magnesium aluminium oxide in No. 63, substitutional Ta on the Al site, 1 out of 12; HSE06 (remark: doubtful: it includes the strain energy of another functional's geometry); substitution energy: 4.75 eV
Cl6 Cu2 Sn1, neutral vacant Cu site in a sheet, simulation box of 36 atoms; LDA; net spin moment of the cell: 1 μB; largest spin moment on one atom: 0.170 μB
As1 Na3 Sb2 Sr3 in No. 189; PET-MAD-S 1.6 (machine-learned potential); volume: 30.3 Å³/atom
Al4 Cu1 Ni2 Pt1 in No. 99, substitutional Zn on the Al site (next to 6 Al and 8 Ni), 1 out of 16; HSE06 (remark: doubtful: it includes the strain energy of another functional's geometry); substitution energy: 0.83 eV
N5 Ta4 in No. 87, substitutional P on the N site (4-fold site), 1 out of 20; MACE-MPA-0 (machine-learned potential); substitution energy: 1.29 eV
In1 Sb2 Se1 in No. 160, two-dimensional (2D) nanosheet, 1L; rVV10; calculated band gap: 0.00 eV
Au7 Sb3 in No. 12; r2SCAN; energy of formation: 0.07 eV/atom
Cs4KLiFe2F12 in R-3m, Ti substituting for Fe, 1 in 4; PBEsol+DMFT; largest lasting moment of a d shell in the paramagnet: 4.838 μB; largest instantaneous moment of a d shell: 4.853 μB
Cd3 Hg1 S3 Se1 in No. 8, (010)-oriented surface, 4.2 Å thick; HSE06; mean distance to the nearest neighbour: 2.473 Å; distance between the film's outermost nuclei: 2.855 Å; shortest distance between two atoms: 2.455 Å
Ge1 Ni2 Sr1 in No. 166, (11-20)-oriented surface, 6.1 Å thick; PBEsol; surface energy: 1.29 J/m2
N2 O1 Ta1 Y1 in No. 62; r2SCAN+rVV10 (remark: doubtful: it includes the strain energy of another functional's geometry); energy of formation: -2.27 eV/atom
Ag8 Al1 in No. 139; r2SCAN; energy of formation: -0.02 eV/atom
Cs3IrF6 in C2/m, (010) surface, 12.8 Å film; PBEsol; electron affinity: 1.43 eV
Sb2 Se2 Te1 in No. 160, substitutional Ga on the Sb site (next to 6 Se), 1 out of 14; LDA; calculated widest gap near the Fermi level: 0.359 eV; calculated gap between filled and empty levels: 0.359 eV
Cd1 O3 Zn2 in No. 119, (100)-oriented surface, 5.0 Å thick; PBEsol; ionization energy: 5.60 eV
Ca4CuSe5 in Immm; LDA (remark: doubtful: it includes the strain energy of another functional's geometry); energy of formation: -1.56 eV/atom